formula	case	theory	top of the slab's occupied states referenced to vacuum before the step [eV]	E_LUMO of the slab vs. vacuum (before the step) [eV]	out-of-plane dipole moment change per cell from the starting surface to the transition state (outward positive) [e Å]
hydroxylated α-cristobalite SiO2(101) (single silanols, 4.9 OH/nm²)	reaction O-SiH2(NHtBu)* + iPrOH → O-SiH2(OiPr)* + tBuNH2 (co-reactant's ligand exchange; following O-H* + SiH2(NHtBu)2 → O-SiH2(NHtBu)* + tBuNH2; the grafted Si is bonded to one O of the surface), 1.63 nm² cell	r2SCAN+rVV10	-6.45	-1.18	0.34